When ordered Ga₀.₅Al₀.₅ (space group P1̄, no. 2) is calculated with r2SCAN meta-GGA, the average volume of gallium atoms by Bader partitioning is 19.0 Å3 and the average volume of aluminum atoms by Bader partitioning is 14.1 Å3.

We ran HSE06 hybrid DFT on ZnAu₂GeTe₄ (space group I4̄2m, no. 121) and found that its computed band gap with SOC is 0.00 eV.

We ran r2SCAN meta-GGA on Ho3Al2 (space group P42/mnm) and found that its net magnetic moment excluding 4f moments is 0.00 μB per formula unit.

We ran r2SCAN meta-GGA on EuPd (space group Cmcm, no. 63) and found that its g(E_F) is 0.87 per eV per atom.

When ordered Sr₀.₂₅Ca₀.₇₅Pd₂ (space group R3m, no. 160) is calculated with r2SCAN meta-GGA, the bulk elastic modulus is 101 GPa.

We ran r²SCAN+rVV10 on RbMnBi (space group P4/nmm, no. 129) and found that its magnitude of the Mn spin magnetic moment with spin-orbit coupling is 4.37 μB.

We ran HSE06 hybrid DFT on ScPtAs (space group P6̄2m, no. 189) and found that its computed band gap with SOC is 0.00 eV.

When RbCdVBr₆ (space group C2, no. 5) is calculated with r²SCAN+U+rVV10, the m*_h,b is 8.8 m_0 and the hole effective mass at 5° from the a axis is 23 m_0.

We ran r2SCAN meta-GGA on PdSi₃P₄ (space group I4̄2m, no. 121) and found that its bandgap pressure coefficient α_P is -6.2 meV/GPa, its computed volume deformation potential of the band gap a_V is 0.69 eV and its bulk modulus is 110 GPa.

We ran r2SCAN meta-GGA on YCo₅P₂ (space group Immm, no. 71) and found that its average volume of yttrium atoms by Bader partitioning is 13.6 Å3, its average volume of cobalt atoms by Bader partitioning is 11.6 Å3 and its average volume of phosphorus atoms by Bader partitioning is 14.1 Å3.

We ran r²SCAN shifted to the HSE06 gap on CeCd₃P₃ (space group P6₃/mmc, no. 194) and found that its computed onset energy in excess of the band gap E_g is 0.04 eV, its photon energy hν at the 10 per micron onset of direct absorption is 2.30 eV, its linear absorption coefficient (direct transitions, 589 nm) is 8.1 per μm and its photovoltaic efficiency limit of a 0.5 μm film from direct optical transitions is 26.7 %.

When Ba₇Au₅ (space group C2/m, no. 12) is calculated with r2SCAN meta-GGA, the plasma frequency ω_p is 2.03 eV, the rms Fermi velocity ⟨v_F²⟩^(1/2) is 3.15 ×10⁵ m/s, the λ × ρ_0 is 40.4 ×10⁻¹⁶ Ω m², the smallest intraband plasma frequency is 1.75 eV, the maximum Drude plasma frequency is 2.22 eV and the resistivity × MFP along the best axis is 33.6 ×10⁻¹⁶ Ω m².

When Ta2RhPt (space group P4/mmm) is calculated with r2SCAN meta-GGA, the average volume of tantalum atoms by Bader partitioning is 13.6 Å3, the average volume of rhodium atoms by Bader partitioning is 16.7 Å3 and the average volume of platinum atoms by Bader partitioning is 19.5 Å3.

When Rb2MoOF5 (space group I4mm) is calculated with HSE06 hybrid DFT, the maximum absolute site-projected moment within Mo spheres is 0.45 μB.

When BaPd₃AsP (space group Cmcm, no. 63) is calculated with r2SCAN meta-GGA, the avg. Im ε_inter for λ from 800 to 2500 nm is 19.

We ran r2SCAN meta-GGA on Mg5Rh4Au (space group P4/mmm) and found that its E_form is -0.52 eV/atom.

We ran r2SCAN meta-GGA on Ag4Au4In3 (space group Immm) and found that its minimum Ag–Au interatomic distance is 2.87 Å, its minimum Ag–In interatomic distance is 2.90 Å and its minimum Au–In interatomic distance is 2.91 Å.

We ran r2SCAN meta-GGA on Y₄CuGa₁₂ (space group Im3̄m, no. 229) and found that its 400–700 nm absorption cross section per volume of a sphere in water in the small-particle limit is 10 μm²/μm³ and its 700–1350 nm absorption cross section per volume of a sphere in water in the small-particle limit is 3.0 μm²/μm³.

When NaCrTiO₄ (space group Imma, no. 74) is calculated with r²SCAN+U shifted to the HSE06 gap, the a-axis refractive index at 589 nm is 2.12, the b-axis refractive index at 589 nm is 2.07 and the refractive index n in the crystallographic c direction at λ = 589 nm is 2.13.

When TiV₂Fe₃ (space group P4/mmm, no. 123) is calculated with r2SCAN meta-GGA, the E_form is -0.12 eV/atom.

We ran r²SCAN+U on VWF₆ (space group R3̄, no. 148) and found that its minimum W–F interatomic distance is 1.99 Å and its minimum V–F interatomic distance is 2.05 Å.

When PbHfV2O8 (space group P-3m1) is calculated with r2SCAN meta-GGA, the m*_DOS (electrons) is 5.7 m_0, the effective conduction band density of states (300 K) is 3.5e+20 cm⁻³, the gap to the next-higher conduction band is 0.00 eV, the hole eff. mass is 1.9 m_0, the valence-band density-of-states effective mass is 5.9 m_0 and the N_v at 300 K is 3.6e+20 cm⁻³.

When FeTi3Sn2(PO4)6 (space group P1) is calculated with r²SCAN+U, the bulk elastic modulus is 50 GPa.

When CaC₈O₄F₄·4H₂O (space group P2₁/m, no. 11) is calculated with r²SCAN+rVV10, the distance to the convex hull is 215 meV per atom, the cohesion energy is 4.92 eV/atom and the calculated density is 2.18 g/cm^3.

When Mg₂NiSbO₆ (space group P2₁/m, no. 11) is calculated with r²SCAN+U, the computed VBM–CBM gap is 0.26 eV.

When Ti₂Se₃ (space group R3̄, no. 148) is calculated with r2SCAN meta-GGA, the μ_0M is 0.092 T and the electron spin polarisation at ε_F is 7 %.

When RbSnH (space group P2₁/m, no. 11) is calculated with r²SCAN+rVV10, the distance to the convex hull is 0.0 meV per atom, the cohesion energy is 2.49 eV/atom, the calculated density is 3.82 g/cm^3 and the formation enthalpy with spin-orbit coupling is -0.278 eV/atom.

We ran r²SCAN+U on TlPuO₃ (space group Fd3̄m, no. 227) and found that its computed direct gap E_g^dir is 0.76 eV and its computed band gap with SOC is 0.59 eV.

We ran r2SCAN meta-GGA on Ir₆Zn₅Ge (space group Cmmm, no. 65) and found that its unscreened Drude plasma frequency ħω_p is 6.87 eV, its smallest eigenvalue of the unscreened plasma frequency tensor is 6.63 eV, its ħω of the lowest plasmon is 20.08 eV, its solar absorptivity of the opaque material is 38 %, its daylight transmission at 10 nm thickness is 33 % and its width of the hyperbolic region is 0.00 eV.

We ran r2SCAN meta-GGA on Ca₂Pt₂Ge (space group Fdd2, no. 43) and found that its plasma frequency ω_p is 2.84 eV, its rms Fermi velocity ⟨v_F²⟩^(1/2) is 4.42 ×10⁵ m/s, its λ × ρ_0 is 30.0 ×10⁻¹⁶ Ω m², its smallest intraband plasma frequency is 1.78 eV, its maximum Drude plasma frequency is 3.72 eV and its resistivity × MFP along the best axis is 20.0 ×10⁻¹⁶ Ω m².

When La₂Ag₃Au₂ (space group C2/m, no. 12) is calculated with r2SCAN meta-GGA, the average volume of lanthanum atoms by Bader partitioning is 22.3 Å3, the average volume of silver atoms by Bader partitioning is 22.2 Å3 and the average volume of gold atoms by Bader partitioning is 26.0 Å3.

When Nb₂ZnAl₃ (space group P6₃/mmc, no. 194) is calculated with r2SCAN meta-GGA, the ρ × λ (worst axis) is 22.2 ×10⁻¹⁶ Ω m².